Simulation summary

## GaN(000-1) with adsorbed H, reaction GaCl(g) → GaCl* (adsorption of a growth species), H on three top atoms in four, 1.05 nm² cell
rev-vdW-DF2//r2SCAN+rVV10 results
remark: not checked against measurements
adsorption energy E_ads (negative if bound): -1.31 eV

## Al(CH3)3 on Si(111) with every top-layer Si atom capped by one H, coverage 0.87 per nm², intact
r2SCAN+rVV10 results
remark: not checked against measurements
ΔE_ads relative to ½ Al2(CH3)6(g): 0.16 eV

## H/W(110), 1.8 H atoms/nm², most stable site
BEEF-vdW on rescaled rev-vdW-DF2 geometries results
remark: the same calculation in rev-vdW-DF2 missed its lab check on pure metals
ΔE_ads for ½ H2(g) + * → H* (negative if exothermic): -0.60 eV

## single N2 molecule on freestanding graphene with a pore formed by removing one six-carbon ring and substituting N for the 6 edge atoms
RPBE-D3(0) on r2SCAN+rVV10 geometries results
remark: r2SCAN+rVV10 missed its lab check on the few such cases measured
adsorption energy (in its physisorption well on the way in, negative if bound): -0.161 eV
adsorption energy (in its physisorption well on the way out, negative if bound): -0.069 eV

## one CO molecule on free-standing monolayer h-BN with a ten-atom hole (two fused rings) whose 8 rim atoms each carry one H, the relaxed defect's two sides differ, and one is called the upper
rev-vdW-DF2 on r2SCAN+rVV10 geometries results
remark: r2SCAN+rVV10 missed its lab check on the few such cases measured
adsorption energy (in its physisorption well on the upper side, negative if bound): -0.130 eV

## AlCl3 adsorbate on a bare (001)-oriented slab of β-Mo2N-structured tetragonal W2N, coverage 0.68 per nm², intact
rev-vdW-DF2 results
remark: the same calculation in r2SCAN+rVV10 missed its lab check; the surface is metastable, as it has a lower form; at best metastable, as a reacted form is lower in r2SCAN+rVV10
binding energy relative to ½ Al2Cl6 (negative = more stable than ½ Al2Cl6): -2.76 eV

## bare germanium (001) wafer surface, 2×1 reconstructed, reaction As2(g) → As2* (adsorption of a growth species), 2.56 nm² cell
r2SCAN+rVV10 results
remark: not checked against measurements
adsorption energy E_ads (negative if bound): -3.04 eV

## AlCl3 on α-cristobalite SiO2 (101) with 4.9 CH3 groups bonded to Si per square nanometre, coverage 0.61 per nm², intact
r2SCAN+rVV10 results
remark: not checked against measurements
binding energy relative to ½ Al2Cl6 (negative = more stable than ½ Al2Cl6): -0.10 eV

## atomic F on the Si-terminated C54-TiSi2(111) surface, axes a < b < c, 1.5 F atoms/nm², most stable site
r2SCAN+rVV10 on rescaled rev-vdW-DF2 geometries results
remark: the same calculation in rev-vdW-DF2 missed its lab check on pure metals; the clean surface is partly reconstructed
adsorption energy (F taken from gaseous HF minus ½ H2, negative if exothermic): -1.25 eV

## atomic P on the Si-terminated CoSi2(111) surface, 2.0 P atoms/nm², most stable site
BEEF-vdW on rescaled rev-vdW-DF2 geometries results
remark: the same calculation in rev-vdW-DF2 missed its lab check on pure metals; the thin clean slab is slightly more stable with its upper planes slid
energy of adsorption per phosphorus atom from PH3 gas with 3/2 H2 gas given off (negative for an exothermic process): -0.54 eV

## H-covered InN(0001), reaction GaCH3(g) → GaCH3* (adsorption of a growth species), H on three top atoms in four, 1.30 nm² cell
r2SCAN+rVV10 results
remark: not checked against measurements
adsorption energy E_ads (negative if bound): -2.60 eV

## clean Si(001)-2×1, with its top layer of Ge, reaction InCH3(g) → InCH3* (adsorption of a growth species), 2.36 nm² cell
HSE06-D3(BJ)//r2SCAN+rVV10 results
remark: not checked against measurements
adsorption energy (negative if bound): -2.14 eV